DFT results

Calculations on an N atom (bonded to 2 H and C, and to Ti of the surface) of intact adsorbed BuNH2 on clean TiN(100) slab (adsorbed at a surface density of 0.86 × 10¹⁴ per cm²) with r2SCAN ΔSCF on r2SCAN+rVV10 geometries (remark: its lab check passed, but had no case like this) yield an initial-state part of the N 1s shift (relative to the substrate's own line) of 1.76 eV.